The band of the symmetric C-H stretch of CH3 bonded to C (mixed with the symmetric C-H stretch of CH2 bonded to two C; one mode per cell) at the reacting site before the step O-H* + O-Si(nPr)Cl2* → (O)2Si(nPr)Cl* + HCl (earlier: Si(nPr)Cl3 binds at O-H and loses Cl as HCl) on a-SiO2 surface at a coverage of 4.1 OH/nm² (computational cell 1.5 nm² in area) was studied in r²SCAN+rVV10 (remark: not checked against measurements; one small patch, and a learned potential made the glass), where its infrared intensity per cell for polarization perpendicular to the surface equals 1.0 km/mol. Within r²SCAN+rVV10, the band of the rock of CH3 bonded to three Mo (the lower in wavenumber of 2 such; one mode per cell) at the reacting site after the step Pt(MeCp)Me3 → Pt(MeCp)Me2* + Me* on bare (110)-oriented Mo (computational cell 1.1 nm² in area) (remark: not checked against measurements; other bonds also changed, which the equation doesn't show; the product may have lower forms) is found to have an infrared intensity per cell for polarization perpendicular to the surface of 0.2 km/mol. The band of the O-H stretch of OH bonded to two Hf (4 modes per cell) on hydroxylated (001) surface of monoclinic HfO2 with 7.6 bridging OH groups per nm² (computational cell 1.1 nm² in area) was studied in r²SCAN+rVV10 (remark: not checked against measurements), where its infrared intensity per cell for polarization perpendicular to the surface equals 44 km/mol. Within rev-vdW-DF2, the band of the N-H stretch of weakly hydrogen-bonded NH bonded to Al and Hf (one mode per cell) at the reacting site after the step N-H* + Hf(NEtMe)4 → N-Hf(NEtMe)3* + HNEtMe on AlN(10-10), with one NH2 on each top Al and one H on each top N (0.9 nm² cell) (remark: not checked against measurements; the product may have lower forms) is found to have an infrared intensity per cell for polarization perpendicular to the surface of 0.7 km/mol. Within r²SCAN+rVV10, the band of the torsion of OH bonded to Zr (mixed with the bend of OH bonded to Hf and Zr; one mode per cell) at the reacting site after the step O-HfCl3* + H2O → O-HfCl2(OH)* + HCl (earlier: HfCl4 binds at O-H and loses Cl as HCl) on hydroxylated (-111) surface of monoclinic ZrO2 with 4.5 bridging OH groups per nm² (computational cell 1.3 nm² in area) (remark: not checked against measurements; the product may have lower forms) is found to have an infrared intensity per cell for polarization perpendicular to the surface of 0.5 km/mol. The band of the bend of SiH bonded to three Si (4 modes per cell) beside the reacting site before the step SiH3Cl(g) → SiH3* + Cl* (at two bonded surface atoms (bare Si and bare Si)) on otherwise hydrogen-covered silicon (110) face (computational cell 1.3 nm² in area) was studied in rev-vdW-DF2 (remark: not checked against measurements), where its infrared intensity per cell for polarization perpendicular to the surface equals 2.3 km/mol. Within DFT-PBEsol, the band of the free N-H stretch of hydrogen-bonded NH2 bonded to Hf and Si (the higher in wavenumber of 2 such; one mode per cell) at the reacting site before the step N-H* + N-Hf(NH2)3* → (N)2Hf(NH2)2* + NH3 (earlier: HfCl4 binds at N-H and loses Cl as HCl, then NH3 replaces the grafted group's Cl with NH2, releasing HCl (three times)) on β-phase Si3N4 (0001) surface with areal densities of 6.0 NH2/nm² and 6.0 NH/nm² (computational cell 1.5 nm² in area) (remark: not checked against measurements; rough, from few k-points) is found to have an IR intensity per cell summed over both in-plane directions of 25 km/mol. Within rev-vdW-DF2, the band of the Ga-C stretch of CH3 bonded to Ga (one mode per cell) at the reacting site after the step O-GaMe2* + H2O → O-GaMe(OH)* + CH4 (earlier: GaMe3 binds at O-H and loses Me as CH4) on amorphous InGaZnO4 with 6.9 OH per nm² (1.2 nm² cell) (remark: not checked against measurements; one small patch, and a learned potential made the glass; the product may have lower forms) is found to have an infrared intensity per cell for polarization perpendicular to the surface of 16 km/mol. Within DFT-PBEsol, the band of the bend of GeH bonded to three Ge (4 modes per cell) beside the reacting site before the step B2H6(g) → BH3* + BH3(g) (at two bonded surface atoms (bare Ge and bare Ge)) on otherwise hydrogen-covered germanium (110) face (computational cell 1.4 nm² in area) (remark: not checked against measurements) is found to have an infrared intensity per cell for polarization perpendicular to the surface of 1.6 km/mol. Within r²SCAN+rVV10, the band of the skeletal bend at W bonded to five F and three Ru (mixed with the Ru-F stretch of F bonded to Ru and W; the lower in wavenumber of 2 such; one mode per cell) at the reacting site after the step WF6 → WF5* + F* on bare (0001)-oriented Ru (computational cell 1.0 nm² in area) (remark: not checked against measurements; the product may have lower forms) is found to have an infrared intensity per cell for polarization perpendicular to the surface of 2.6 km/mol. The band of the Pt-C stretch of CH3 bonded to Pt (2 modes per cell) at the reacting site after the step Pt(MeCp)Me3 → C9H15Pt* + H* (Pt(MeCp)Me3 dissociates at a C-H bond of the ring's methyl) on iridium(111) carrying a quarter monolayer of oxygen in fcc hollows, (2×2) (computational cell 1.0 nm² in area) was studied in rev-vdW-DF2 (remark: not checked against measurements; the product may have lower forms), where its infrared intensity per cell for polarization perpendicular to the surface equals 12 km/mol. Within DFT-PBEsol, the band of the symmetric W-O stretch of O bonded to C and two W (mixed with the Mo-C stretch of C bonded to Mo and O; 2 modes per cell) at the reacting site after the step Mo(CO)6 → Mo(CO)5* + CO* on bare (110)-oriented W (computational cell 1.1 nm² in area) (remark: not checked against measurements; the product may have lower forms) is found to have an infrared intensity per cell for polarization perpendicular to the surface of 0.5 km/mol.